DFT results

| Compound | System | Theory | Remark | E(pre-reaction complex) − E(surface) − E(gas-phase reactant) [eV] | Reaction energy with reactants and products at infinite separation [eV] | Reaction energy from isolated reactants to adsorbed products (before desorption) [eV] | Energy required to desorb the gaseous product [eV] |
|---|---|---|---|---|---|---|---|
| hydroxylated α-cristobalite SiO2(101) (single silanols, 4.9 OH/nm²) | reaction Ge-O-H* + SiMe3(NMe2) → Ge-O-SiMe3* + HNMe2 (next cycle's ligand exchange; following O-H* + GeCl4 → O-GeCl3* + HCl and then O-GeCl3* + H2O → O-GeCl2(OH)* + HCl and then O-GeCl2(OH)* + H2O → O-GeCl(OH)2* + HCl and then O-GeCl(OH)2* + H2O → O-Ge(OH)3* + HCl; the grafted Ge is bonded to one O of the surface), cell area 1.63 nm² | r2SCAN+rVV10 | not checked against measurements | -0.98 | -1.03 | -1.37 | 0.34 |